Computed values

Compound & Symmetry & Method & Remark & Result \\
\hline
Pt7Sn & Fm-3m & OFR2 & - & energy of formation -0.18 eV/atom \\
Al2STe2 & Imm2 & PBEsol & without LO-TO splitting & top optical phonon 461 cm-1 \\